DFT results

r²SCAN molecular dynamics run on Si(100)-(2×1) with H-saturated dimers (1 H on each dimer Si), recoil ejection of Si from the surface, kick along the outward normal to the Si atom, which has 4 Si-Si bonds to the surface and lies 2.61 Å below the highest atom, 1.18 nm² cell at 0 K (remark: this method missed its lab check on differences between elements' cohesive energies; it passes close to another atom; from the kinematics of one elastic head-on hit from behind, so not a sputtering threshold) finished: minimum He ion energy to give the threshold recoil = 27.6 eV, minimum Ne ion energy to give the threshold recoil = 12.4 eV, minimum Ar ion energy to give the threshold recoil = 12.4 eV, minimum Kr ion energy to give the threshold recoil = 16.0 eV, minimum Xe ion energy to give the threshold recoil = 20.7 eV, minimum electron energy to give the threshold recoil = 136 keV
r²SCAN molecular dynamics run on initially bare W(110), then modified (added Cl: 7.1 per nm²), recoil ejection of Cl from the surface, kick along the outward normal to the Cl atom, which has 3 Cl-W bonds to the surface and is outermost, 0.85 nm² cell at 0 K (remark: this method missed its lab check on differences between elements' cohesive energies; the fragment may still share charge with the slab where its flight was stopped; from the kinematics of one elastic head-on hit from behind, so not a sputtering threshold) finished: minimum He ion energy to give the threshold recoil = 11.4 eV, minimum Ne ion energy to give the threshold recoil = 4.49 eV, minimum Ar ion energy to give the threshold recoil = 4.17 eV, minimum Kr ion energy to give the threshold recoil = 4.97 eV, minimum Xe ion energy to give the threshold recoil = 6.21 eV, minimum electron energy to give the threshold recoil = 63.2 keV
r²SCAN molecular dynamics run on bare β-Si3N4(10-10), recoil ejection of N from the surface, topmost N, bonded to 2 Si atoms of the slab, initial velocity along the outward normal, 1.32 nm² supercell, T = 0 K (remark: not checked against measurements; from the kinematics of one elastic head-on hit from behind, so not a sputtering threshold) finished: minimum He ion energy to give the threshold recoil = 14.1 eV, minimum Ne ion energy to give the threshold recoil = 10.0 eV, minimum Ar ion energy to give the threshold recoil = 12.6 eV, minimum Kr ion energy to give the threshold recoil = 19.8 eV, minimum Xe ion energy to give the threshold recoil = 27.9 eV, minimum electron energy to give the threshold recoil = 58.7 keV